DFT results

RPBE ΔSCF on r2SCAN+rVV10 geometries run on (110) surface of molybdenum with a 2×1 superstructure of oxygen in threefold hollows at half-monolayer coverage, surface Mo atom (bonded to O and 10 Mo, and to O of the adsorbate; 1.0 Å below the adsorbate-free surface's top heavy atom) beside reacted Hf(OtBu)4 (split into C12H27HfO3 (on O) and C4H9O (on Mo)), coverage 0.55 per nm² (remark: its lab check passed, but had no case like this; other products may be lower) finished: core-level Mo 3d5/2 binding energy (from the Fermi level, calibrated to one measured line) = 228.22 eV, core-level Mo 3d5/2 binding-energy shift (relative to the substrate's own line) = 0.32 eV